* 2L-NbS2: r2SCAN+rVV10 (remark: this method failed a lab check: work of separation) energy per unit area required to separate the layers 0.367 J/m2